Simulation summary

| formula | space group | system | method | remark | result |
|---|---|---|---|---|---|
| alpha-quartz silicon dioxide | P3_221 | N_{O}, charge +1, spin 1, about C1 symmetry | r2SCAN on HSE06 geometries | HSE06, which gave the structure, may spread the hole too far | net spin on all the N atoms 1.70 electrons; net spin on all the O atoms 0.32 electrons; net spin on all the Si atoms -0.02 electrons |
| isolated neutral Zr–Cs atom pair | - | lowest electronic state found | scalar-relativistic r2SCAN | - | highest occupied orbital energy (2.4 Å apart) -2.81 eV; highest occupied orbital energy (2.6 Å apart) -2.21 eV; highest occupied orbital energy (2.8 Å apart) -2.16 eV; highest occupied orbital energy (3 Å apart) -2.71 eV |
| ordinary bond between two Si atoms near the boundary between SiO2 and Si0.75Ge0.25(001) epitaxially strained to Si | - | 1.6 Å into the Si0.75Ge0.25 from interface 1, total charge 0, reaction: Si-Si + H2 → Si-H + H-Si | RPBE | one path at one site in one model; not checked against measurements | reverse barrier 1.37 eV |
| gaseous WOS | - | name: oxosulfidotungsten | r2SCAN-D4//ωB97X-D3(BJ) | not checked against measurements; a ground state's spin is unsure | vertical ionization energy 8.37 eV; adiabatic ionization energy 8.32 eV; vertical electron affinity 2.15 eV; adiabatic electron affinity 2.19 eV |
| gaseous As(tBu) | - | name: (tert-butyl)arsenic | ωB97X-D3(BJ) | - | As-C distance (center to ligand) 1.981 Å |
| detachment of CH2CCH2 from surface-bound Mo(CH2CCH2), with both CH2CCH2 and Mo staying adsorbed, on Mo(111) | - | - | RPBE//rev-vdW-DF2 | the saddle has no imaginary mode on a rigid slab | activation barrier from the adsorbed reactant 0.79 eV |
| Cu native-oxide surrogate, Cu2O(100) with 5.6 bridging OH per square nanometer | - | reaction Hf(NMe2)4 → Hf(NMe2)3* + NMe2* (Hf(NMe2)4 = tetrakis(dimethylamido)hafnium) at a full inhibitor layer of acetylacetone (enol) (bound by Hacac + OH* → C5H7O2* + H2O; 2.8 per nm²), 1.43 nm² cell, gas at 10 Pa | transition-state theory on rev-vdW-DF2//r2SCAN+rVV10 | not checked against measurements; a higher saddle may lie on the way; an unconfirmed saddle; in the adsorbed product the ligand only bridges to the surface; the product can fall back, so it assumes a further step that takes 1 s; with estimated vibrations | log10 of the net rate per site in s⁻¹, ignoring competing reactions (150 °C) -45.7; log10 of the net rate per site in s⁻¹, ignoring competing reactions (250 °C) -40.5; log10 of the net rate per site in s⁻¹, ignoring competing reactions (350 °C) -37.0 |
| intact H2 molecule in the interstitial space of amorphous In–Ga–Zn oxide (In/Ga/Zn = 2/3/1) | - | - | HSE06 | a learned potential made the glass; not checked against measurements | standard deviation over sites beside voids of the lowest single-hop barrier (charge 0, from H2 to one H on metal and a hydroxyl) 0.25 eV; standard deviation over sites beside voids of the lowest single-hop barrier (charge 0, H2 moves to another place) 0.45 eV |
| Mo-doped ZnO (P63mc, 2.78% of Zn sites substituted, 1.2×10²¹ cm⁻³) | - | periodic array of neutral dopants, at the undoped r2SCAN lattice, site symmetry 3m, no spin-orbit coupling | TASK on r2SCAN geometries | not checked against measurements; dopant states pin the Fermi level, so the carrier count is an estimate | magnetic moment per dopant 2.4 μB; magnetic moment on Mo 1.98 μB; magnetic moment on Mo's neighbors 0.03 μB |
| ferroelectric lithium metatantalate | R3c | Zn_{Ta} | r2SCAN | this charge state isn't settled | distance from the Zn atom to its nearest neighbour, O (charge +2) 1.84 Å; displacement of the Zn atom from the lattice site (charge +2) 0.99 Å; distance from the Zn atom to its nearest neighbour, O (charge -2) 2.00 Å; displacement of the Zn atom from the lattice site (charge -2) 0.05 Å; distance from the Zn atom to its nearest neighbour, O (charge -3) 2.01 Å; displacement of the Zn atom from the lattice site (charge -3) 0.04 Å |
| Ir(111) with adsorbed CH3CHOH | - | - | r2SCAN+rVV10//rev-vdW-DF2 | the same calculation in rev-vdW-DF2 missed its lab check | formation energy (against CH4(g), H2O(g) and H2(g)) 1.11 eV |
| diamond-cubic germanium | - | Ar_{i} | DD-RSH-CAM | a lower state may be missing; this method missed its lab check | only stable charge 0.00 e |